{"compound": "MoVN", "space_group": "P4/nmm", "method": "DFT-PBEsol", "ρ × λ parallel to the c axis [10⁻¹⁶ Ω m²]": 12.70}
{"compound": "TaTiSi2As2", "space_group": "P4mm", "method": "DFT-r2SCAN", "ρ × λ parallel to the c axis [10⁻¹⁶ Ω m²]": 56.27}
{"compound": "CuPtLa₂Ge₂", "space_group": "P6̄m2", "method": "DFT-r2SCAN", "remark": "doubtful", "ρ × λ parallel to the c axis [10⁻¹⁶ Ω m²]": 180.2}
{"compound": "Al₃NiPtRh", "space_group": "P3m1", "method": "DFT-r2SCAN", "ρ × λ parallel to the c axis [10⁻¹⁶ Ω m²]": 8.450}
{"compound": "Ga₂InTi₃", "space_group": "P4/mmm", "method": "DFT-r2SCAN", "ρ × λ parallel to the c axis [10⁻¹⁶ Ω m²]": 44.22}
{"compound": "AuPtW", "space_group": "I4mm", "method": "DFT-r2SCAN", "ρ × λ parallel to the c axis [10⁻¹⁶ Ω m²]": 13.53}
{"compound": "NiMo₂Ti₃", "space_group": "P4/mmm", "system": "at the lattice parameters of Ti₃Mo₂Al", "method": "DFT-PBEsol", "ρ × λ parallel to the c axis [10⁻¹⁶ Ω m²]": 12.42}
{"compound": "GaIr₃Sc₂", "space_group": "R3̄m", "method": "DFT-r2SCAN", "ρ × λ parallel to the c axis [10⁻¹⁶ Ω m²]": 8.255}
{"compound": "Ta₂LaGe₂", "space_group": "I4/mmm", "method": "DFT-r2SCAN", "ρ × λ parallel to the c axis [10⁻¹⁶ Ω m²]": 59.20}
{"compound": "CuMoTi₂", "space_group": "P4/mmm", "method": "DFT-r2SCAN", "ρ × λ parallel to the c axis [10⁻¹⁶ Ω m²]": 9.189}
{"compound": "NbHfO₄", "space_group": "I4̄m2", "system": "pressurized to 8 GPa", "method": "DFT-PBEsol", "ρ × λ parallel to the c axis [10⁻¹⁶ Ω m²]": 39.45}
{"compound": "CuGaZn", "space_group": "P4/nmm", "system": "on the lattice of CuGaAl", "method": "DFT-PBEsol", "ρ × λ parallel to the c axis [10⁻¹⁶ Ω m²]": 9.285}
{"compound": "VTi₂C₂", "space_group": "R3̄m", "method": "DFT-r2SCAN", "ρ × λ parallel to the c axis [10⁻¹⁶ Ω m²]": 13.75}
{"compound": "NiCuAs", "space_group": "P4/nmm", "method": "DFT-PBEsol", "ρ × λ parallel to the c axis [10⁻¹⁶ Ω m²]": 9.153}
{"compound": "ScAu₄", "space_group": "I4/m", "method": "DFT-PBEsol", "ρ × λ parallel to the c axis [10⁻¹⁶ Ω m²]": 16.24}
{"compound": "Y₃PSe₂", "space_group": "P3̄m1", "system": "at the lattice parameters of Y₃PS₂", "method": "DFT-r2SCAN", "ρ × λ parallel to the c axis [10⁻¹⁶ Ω m²]": 13.01}
{"compound": "Zn₂CuCd", "space_group": "P4/mmm", "system": "at the lattice parameters of AgCuZn₂", "method": "DFT-r2SCAN", "ρ × λ parallel to the c axis [10⁻¹⁶ Ω m²]": 12.86}
{"compound": "Co₂YBSi", "space_group": "I4mm", "method": "DFT-r2SCAN", "ρ × λ parallel to the c axis [10⁻¹⁶ Ω m²]": 7.396}
{"compound": "Mg4CuAg", "space_group": "P4/mmm", "method": "DFT-r2SCAN", "ρ × λ parallel to the c axis [10⁻¹⁶ Ω m²]": 12.14}
{"compound": "GaAu₂MgBa", "space_group": "I4̄m2", "method": "DFT-r2SCAN", "ρ × λ parallel to the c axis [10⁻¹⁶ Ω m²]": 30.89}
{"compound": "Sc3S2", "space_group": "R-3m", "system": "+2.4% uniaxial strain along [0001], other dimensions held", "method": "DFT-r2SCAN", "ρ × λ parallel to the c axis [10⁻¹⁶ Ω m²]": 18.70, "E(ε) − E(0) [meV per atom]": 5.490, "uniaxial tensile stress (negative in compression) [GPa]": 3.630}
{"compound": "Ni₂InSi₂", "space_group": "I4/mmm", "method": "DFT-r2SCAN", "ρ × λ parallel to the c axis [10⁻¹⁶ Ω m²]": 9.149}
{"compound": "Cu₂MgSrGe₂", "space_group": "P3̄m1", "method": "DFT-r2SCAN", "ρ × λ parallel to the c axis [10⁻¹⁶ Ω m²]": 17.95}
{"compound": "GaRh₂LaGe", "space_group": "I4mm", "method": "DFT-r2SCAN", "ρ × λ parallel to the c axis [10⁻¹⁶ Ω m²]": 8.862}